| Compound | Space group | System | Functional | Remark | Result |
|---|---|---|---|---|---|
| Ga₄Ir₂Sc | No. 166 | - | DFT (LDA) | - | D(E) averaged from about 0.2 eV below to about 0.2 eV above EF 0.487 states/eV per atom |
| MnP-type nickel monosilicide | No. 62 | (001) in-plane biaxial strain of +3% | BEEF-vdW | - | D(E) averaged from about 0.2 eV below to about 0.2 eV above EF 0.267 states/eV per atom; total energy per atom referenced to zero strain 16.66 meV atom⁻¹; direction-averaged in-plane stress σip (positive for tension) 7.049 GPa |
| Ti3Zn2Sn | P4/mmm | - | DFT-PBEsol | - | D(E) averaged from about 0.2 eV below to about 0.2 eV above EF 0.935 states/eV per atom; Voigt–Reuss–Hill shear modulus 48.38 GPa; VRH Young's modulus 127.6 GPa; elastic constant C11 169.1 GPa; elastic constant C12 87.00 GPa; elastic constant C13 97.39 GPa |
| PdMo₄Si₅ | No. 123 | cell parameters taken from Ru₄PdSi₅ | vdW-DF-C09 | doubtful | D(E) averaged from about 0.2 eV below to about 0.2 eV above EF 0.890 states/eV per atom |
| Mn2N | P63/mmc | at 4 GPa | DFT-PBEsol | - | D(E) averaged from about 0.2 eV below to about 0.2 eV above EF 0.841 states/eV per atom |
| Sc2Ti3Ir | R-3m | - | DFT (r2SCAN) | - | D(E) averaged from about 0.2 eV below to about 0.2 eV above EF 1.018 states/eV per atom; degree of spin polarisation around EF -11.92 %; maximum atom-resolved spin moment 0.742 Bohr magnetons |
| RuTi₃CN₃ | No. 160 | - | optPBE-vdW | - | D(E) averaged from about 0.2 eV below to about 0.2 eV above EF 0.514 states/eV per atom |
| Mo₅Ta | No. 65 | at a pressure of 5 GPa | WC | - | D(E) averaged from about 0.2 eV below to about 0.2 eV above EF 0.505 states/eV per atom |
| BiPdOs | No. 216 | - | hybrid DFT (HSE06) | - | D(E) averaged from about 0.2 eV below to about 0.2 eV above EF 0.444 states/eV per atom; average Fermi velocity 7.350 10⁵ m/s; Voigt–Reuss–Hill shear modulus 36.19 GPa; VRH Young's modulus 100.8 GPa; elastic constant C11 192.7 GPa; elastic constant C12 137.2 GPa |
| TiNi (nitinol) | No. 51 | cell parameters taken from TiPd | r2SCAN+rVV10 | - | D(E) averaged from about 0.2 eV below to about 0.2 eV above EF 1.130 states/eV per atom; average Fermi velocity 2.567 10⁵ m/s |
| Ni2AgSb | Fm-3m | on the lattice of Ni2CuSb | DFT (LDA) | - | D(E) averaged from about 0.2 eV below to about 0.2 eV above EF 0.427 states/eV per atom; average Fermi velocity 7.348 10⁵ m/s; maximum atom-resolved spin moment 0.000 Bohr magnetons |
| Al₂GaAuLa | No. 44 | - | MS2 | - | D(E) averaged from about 0.2 eV below to about 0.2 eV above EF 0.250 states/eV per atom |